How well do first-principles methods describe triclinic H3BO3?

### Density
| source | value | notes |
|---|---|---|
| r²SCAN+rVV10 | 1.69 g/cm³ | calculated |
| expt. | 1.48 g/cm³ | sassolite, from X-ray cell |